DFT results

The reaction [C2H5O]* + Ru(tmm)(CO)3 → [C2H5O]Ru(tmm)(CO)2* + CO (Ru(tmm)(CO)3 = tricarbonyl(trimethylenemethane)ruthenium) at a full inhibitor layer of ethanol (bound by EtOH + OH* → C2H5O* + H2O; 5.9 per nm²), less one molecule per cell, on a-HfO2 (6.7 OH/nm²) (A = 1.19 nm², P = 10 Pa) was studied in transition-state theory on rev-vdW-DF2//r2SCAN+rVV10 (remark: not checked against measurements; a higher saddle may lie on the way; from a constrained structure, not a true saddle; one patch of a glass that a learned potential made; the constraint may raise the top; with estimated vibrations), where its log10(r_net / s⁻¹) per site at 150 °C, competing reactions neglected equals -36.1, its log10(r_net / s⁻¹) per site at 250 °C, competing reactions neglected equals -29.3 and its log10(r_net / s⁻¹) per site at 350 °C, competing reactions neglected equals -24.7.

hafnium dodecaboride (Fm-3m, cubic) (r2SCAN lattice parameters and atomic positions) was studied in GGA-PBEsol, where its resistivity–mean free path product, constant-λ approximation equals 13.0 ×10⁻¹⁶ Ω m².

a substitutional Zn impurity at a lattice site 0.7 Å beneath the (111) surface of Mo was studied in rev-vdW-DF2, where its signed vertical distance of Zn above the clean slab's top atoms equals -0.62 Å, its off-site relaxation distance of zinc equals 0.10 Å, its nearest-neighbor Zn–Mo distance equals 2.69 Å, its net Bader charge of Zn equals -0.30 e and its largest host-lattice atomic displacement u_max equals 0.07 Å.

Within scalar-relativistic PBE0, a pair of neutral Ru and Pd atoms in vacuum (lowest state found, referenced to the free atoms) (remark: not checked against measurements) is found to have an interatomic potential energy U(r) at r = 0.8 Å of 553.0 eV, an interatomic potential energy U(r) at r = 0.9 Å of 324.6 eV, an interatomic potential energy U(r) at r = 1 Å of 195.6 eV, an interatomic potential energy U(r) at r = 1.1 Å of 120.1 eV, an interatomic potential energy U(r) at r = 1.2 Å of 74.54 eV and an interatomic potential energy U(r) at r = 1.3 Å of 46.49 eV.

Within ωB97M-V//ωB97X-D3(BJ), the gas-phase ion-pair formation e⁻ + ZnH(iPr) → Zn(iPr)⁺ + H⁻ + e⁻ (remark: not checked against measurements) is found to have a minimum energy thermochemically required for the reaction at 0 K of 9.27 eV.

Mn migration by the interstitial mechanism in β-Si3N4 (P63/m) (path: the lowest for long-range travel along one line, charge 0) was studied in r²SCAN (remark: the supercell may bias an open shell's anisotropy; a doubtful electronic state; not checked against measurements), where its lowest principal value of the migration dipole tensor, P_saddle − ⟨P_ground⟩ with the ground state averaged over its orientations (positive when it dilates the lattice) equals -2.2 eV, its middle principal value of the elastic dipole difference between the transition state and the orientational average of the ground state, positive for expansion equals 0.1 eV and its highest principal value of the activation elastic dipole tensor (saddle point minus orientation-averaged ground state, positive for expansion) equals 5.1 eV.

Within r2SCAN-D4//ωB97X-D3(BJ), gaseous OsCp2 (name: bis(cyclopentadienyl)osmium) (remark: not checked against measurements) is found to have an adiabatic ionization energy of 6.93 eV.

Within transition-state theory on rev-vdW-DF2//r2SCAN+rVV10, the reaction Ge-H* + Ge2H6 → Ge-GeH3* + GeH4 on (2×1)-reconstructed Si0.5Ge0.5(100) with each dimer atom capped by one H (A = 1.22 nm², P = 10 Pa) (remark: this method missed its lab check on sticking probabilities; one random arrangement of the alloy; with estimated vibrations) is found to have a log10 of the forward rate constant from the adsorbed state (s⁻¹) at 250 °C of -6.2.

Within transition-state theory on ωB97M-V//r2SCAN+rVV10, tricarbonyl(1,3-cyclohexadiene)ruthenium adsorbed on a-SiO2 (4.1 OH/nm²) (cell footprint 1.45 nm²) (remark: not checked against measurements; one patch of a glass that a learned potential made; the slab has a lower form) is found to have an Arrhenius desorption activation energy of the intact molecule at 250 °C of 0.85 eV, a log10 of the rate coefficient for molecular desorption in s⁻¹ at 150 °C of 8.9, a log10 of the rate coefficient for molecular desorption in s⁻¹ at 250 °C of 10.8, a log10 of the rate coefficient for molecular desorption in s⁻¹ at 350 °C of 12.1 and a log10 of the rate coefficient for molecular desorption in s⁻¹ at 450 °C of 13.0.

Phosphorus replacing boron in hexagonal boron nitride was studied in DD-RSH-CAM, where its zero-phonon line for electron capture in charge state +1 equals 4.38 eV, its dFC (electron capture, initial charge state +1) equals 1.14 eV, its mean phonon energy ħω for electron capture at q = +1 equals 103 meV, its Huang–Rhys factor S (lower bound, electron capture, q = +1) equals 11.1, its classical NMP barrier (e⁻ capture, initial charge state +1) equals 2.31 eV and its peak photon energy emitted if electron capture by the +1 charge state is radiative equals 3.24 eV.

A Zn atom (with a share of the trapped electrons; neighbours O at 2.01, 2.02 and 2.03 Å; nearest metal Zn at 2.56 Å; 1.86 Å from the defect) at an O vacancy holding one H (charge -1; as H on metal; the missing O was bonded to 1 In and 2 Zn; nearest metals In at 1.7 Å, Zn at 1.8 Å, Zn at 1.9 Å, Zn at 2.5 Å and Zn at 3.2 Å) in a-InGaZnO4 (low density, 5.24 g/cc) was studied in LAK on r2SCAN geometries (remark: such values missed their lab check; a learned potential made the glass; metals trap two of the electrons, and in HSE06 such forms are almost never as stable as charge +1), where its C_Q (e²qQ/h) of ⁶⁷Zn equals -10.5 MHz and its asymmetry parameter η of the electric field gradient tensor equals 0.83.

Within ωB97X-D3(BJ), gaseous CClI3⁻ (doublet, anion of: chlorotriiodomethane) is found to have a net atomic charge of carbon in the Hirshfeld scheme of -0.16 e, a net atomic charge of chlorine in the Hirshfeld scheme of -0.10 e, a lowest net atomic charge on I from Hirshfeld population analysis of -0.50 e, a maximum I partial atomic charge (Hirshfeld) of -0.12 e, an unpaired spin population on carbon from Hirshfeld analysis of 0.34 and an unpaired spin population on chlorine from Hirshfeld analysis of 0.06.

Hydrogen at an interstitial site in gold (Fm-3m, cubic) (in the lowest-lying minimum on its diffusion path) was studied in GGA-PBEsol (remark: this method missed its lab check), where its relaxation volume equals 4.3 Å3.

the aqueous cleavage of the Si-N bond of Si(NHSiH3)3-NH2 (a cluster model of silicon nitride) by HF (3 further explicit waters, etchant at 1 mol/L, associative path) was studied in ωB97M-V/SMD//B3LYP-D4 (remark: this method missed its lab check), where its electronic energy change on forming the reactant complex from the isolated reactants equals -58.9 kJ mol⁻¹, its electronic energy of the first saddle point (Si–F bond formation) measured from the separated reactants equals -54.1 kJ mol⁻¹, its ΔE_elec of the intermediate (adduct) vs. separated reactants equals -118.2 kJ mol⁻¹, its ΔE_elec of the Si–N bond-breaking transition state TS2 vs. separated reactants equals -79.3 kJ mol⁻¹ and its electronic energy ΔE of the product complex referenced to the free reactants equals -126.3 kJ mol⁻¹.

Within r2SCAN+rVV10, an O atom (bonded to C, and to Mg of the surface; O-C 1.16 Å, O-surface Mg 2.35 Å; one of 2 alike) of intact adsorbed W(CO)6 on MgO(100) (clean surface) (adsorption density 0.71 nm⁻²) is found to have a height relative to the topmost heavy atom of the surface before adsorption of 2.3 Å.

The complex formed by nitrogen replacing oxygen and silicon replacing indium in cubic indium sesquioxide (q = 0, point group C1) was studied in RPBE at r2SCAN's lattice (remark: the structure may be metastable in r2SCAN), where its N-Si bond distance at the defect site equals 1.729 Å and its mean separation of the defect's silicon atom from 3 neighbouring oxygen atoms equals 1.728 Å.